PET-OMat-S (machine-learned potential) predicts that Cd2MgSSe2 (Imm2) has a formation energy per atom of -0.86 eV atom⁻¹.
PET-OMat-S (machine-learned potential) gives Al3Co4Ti (I4/mmm) a formation energy per atom of -0.61 eV atom⁻¹.